DFT results

2H-AgFeO2 (P63/mmc), gap: G0W0, wavelength: 248, period: 100, width: 30, height: 150 by r2SCAN+U with the gap of VASP's G0W0 from r2SCAN, with independent particles → refractive index n of the film at 248 nm 2.51, extinction coefficient κ of the film at a wavelength of 248 nm 1.89
orthorhombic CaGdPd$_2$As$_2$ (Pmn2$_1$, orthorhombic), (021)-oriented surface by r²SCAN → surface energy σ 1.09 J/m^2